First-principles data

* H-saturated Si(100)-2×1 (two H per dimer, one on each Si), band of the symmetric C-H stretch of CH3 bonded to C (one mode per cell) at the reacting site after the step Si-H* + Si(nPr)(OMe)3 → Si-Si(nPr)(OMe)2* + MeOH, supercell cross-section 1.2 nm²: rev-vdW-DF2 (remark: the product may have lower forms) harmonic wavenumber 2930 cm-1
* low-cristobalite SiO2(101) (single-silanol coverage: 4.9 nm⁻²), gain peak (mostly the symmetric C-H stretch of CH3 bonded to O) in the infrared difference spectrum (after less before, reacting groups only, field normal to the surface, 20 cm-1 line width) of the step O-H* + Si(nPr)(OMe)3 → O-Si(nPr)(OMe)2* + MeOH, supercell cross-section 1.6 nm²: r2SCAN+rVV10 (remark: such values missed their lab check in r2SCAN+rVV10; the product may have lower forms) harmonic wavenumber 3005 cm-1